crystal, symmetry, case, method, remark, result, measured
γ-Ge3N4, "Fd-3m, No. 227", nitrogen vacancy defect, DFT-HSE06, -, transition level above valence band (0/-1) 3.00 eV; transition level below conduction band (0/-1) 0.44 eV, -
β-Y2Si2O7, "C2/m, No. 12", phosphorus substitutional on silicon, r²SCAN with HSE06 band edges, -, transition level above valence band (+1/-1) 5.25 eV; transition level below conduction band (+1/-1) 1.34 eV, -
monoclinic MnPdO4 (100) surface, "C2/m, No. 12", "2 O termination above MnPd, from the bulk band edges", r²SCAN+U+rVV10, -, ionization energy 8.02 eV, -
rhombohedral Ca3WO6, "R-3, No. 148", "nitrogen substitutional on oxygen, 18f site, fractional coordinates 0.03, 0.18, 0.9", r²SCAN with HSE06 band edges, -, unpaired electrons (charge +3) 0.00; unpaired electrons (charge +2) 1; unpaired electrons (charge +1) 0.00; unpaired electrons (charge 0) 1; unpaired electrons (charge -1) 0.00, -
orthorhombic La2CuO4 (001) surface, -, a half layer of O termination above O, DFT-r2SCAN, -, computed gap at face 0.43 eV, -
orthorhombic Pd5Ga3 (010) surface, "Pbam, No. 55", a half layer of PdGa termination above Pd, DFT-r2SCAN, -, work function 4.58 eV, -
AgIn5Te8, P-42m, "(103) surface, ending in half a plane of AgIn over 2 Te, from the bulk band edges", r²SCAN+rVV10, -, electron affinity 4.43 eV, -
spinel CuAl5S8 (100) surface, -, "a half layer of Cu termination above 2 S, from the bulk band edges", DFT-r2SCAN, -, electron affinity 3.67 eV, -
HfZrO4, Pc, "Ga on Hf's site next to Ta on Hf's site, an ordered alloy", DFT-r2SCAN, the host may rearrange around Ga_Hf–Ta_Hf(+2); the host may rearrange around Ga_Hf(+1), binding energy (positive if they attract) (Ga_Hf(+1) + Ta_Hf(+1) → Ga_Hf–Ta_Hf(+2)) 0.05 eV, -
YTiRuSi2, I-4m2, "(112) surface, ending in Si over YTiRu", DFT-r2SCAN, -, surface energy 1.71 J/m², -
hexagonal-diamond Ge (0001) surface, "P63/mmc, No. 194", Ge termination above Ge, DFT-r2SCAN, -, surface energy 1.35 J/m², Ge (Fd-3m): surface energy = 1.06 J/m² ({111} implied)
orthorhombic HfO2, "Pca21, No. 29", tantalum substitutional on hafnium neighboring an aluminum substitutional on hafnium, DFT-HSE06, some electrons of Al_Hf–Ta_Hf(-5) may be the host's own; Al_Hf–Ta_Hf(-5) may not be converged; some electrons of Al_Hf–Ta_Hf(-6) may be the host's own; Al_Hf–Ta_Hf(-6) may not be converged, transition level above valence band (-5/-6) 5.74 eV; transition level below conduction band (-5/-6) 0.34 eV, -
melilite-type Sr2MgGe2O7, -, lanthanum substitutional on strontium, r²SCAN with HSE06 band edges, -, unpaired electrons (charge +1) 0.00; unpaired electrons (charge 0) 1; unpaired electrons (charge -1) 0.00, -
triclinic Al11O15N, "P1, No. 1", sulfur substitutional on nitrogen, r²SCAN with HSE06 band edges, further charges may be stable, unpaired electrons (charge +1) 0.00; unpaired electrons (charge 0) 1, -
monoclinic PdAu2F8 (11-1) surface, "P21/c, No. 14", "a half layer of F termination above F (out of AuF), Au (out of AuF), a half layer of F and F", DFT-r2SCAN, -, surface energy 0.30 J/m², -
rhombohedral Y6WO12, "R-3, No. 148", "migration of the yttrium vacancy, ion charge: 3, path: the easiest", HSE06 on a learned potential's paths, -, migration barrier 2.55 eV, -
tetragonal Y4Si2O7S3, "I41/amd, No. 141", -, r²SCAN with HSE06 band edges, -, p type limit above valence band 0.78 eV; n type limit below conduction band 0.80 eV, -
orthorhombic CuAlSeS, "I212121, No. 24", "magnesium substitutional on aluminum, at the allowed chemical potentials that minimize its formation energy", r²SCAN with HSE06 band edges, -, formation energy with Fermi level at valence band top (charge 0) 1.18 eV; formation energy with Fermi level at valence band top (charge -1) 1.33 eV, -
orthorhombic SrSnO3 (121) surface, "Imma, No. 74", "2 O termination above O, from the bulk band edges", DFT-r2SCAN, -, electron affinity 4.29 eV, -
2H-MoS2, -, zirconium substitutional on molybdenum, r²SCAN+rVV10 with HSE06 band edges, -, unpaired electrons (charge 0) 0.00; unpaired electrons (charge -1) 1; unpaired electrons (charge -2) 0.00, -
trigonal AgScSe2, "P-3m1, No. 164", magnesium substitutional on scandium, DFT-HSE06, -, transition level above valence band (0/-1) 0.01 eV; transition level below conduction band (0/-1) 1.51 eV, -
monoclinic ZnSiO3 pyroxene, -, "chlorine substitutional on oxygen, Wyckoff site 8f, x = 0.12, y = 0.26, z = 0.13, optimal growth conditions for forming this defect", r²SCAN with HSE06 band edges, -, formation energy with Fermi level in mid gap 1.38 eV, -
monoclinic La3Y2ScTe6 (100) surface, "C2/m, No. 12", LaYTe termination above Te, r²SCAN+rVV10, -, surface energy 0.55 J/m², -
Sr(NO3)2, Pa-3, Er on Sr's site, r²SCAN with HSE06 band edges, further charges may be stable, unpaired electrons outside 4f shells (charge +1) 0.00; unpaired electrons outside 4f shells (charge 0) 1; unpaired electrons outside 4f shells (charge -1) 0.00, -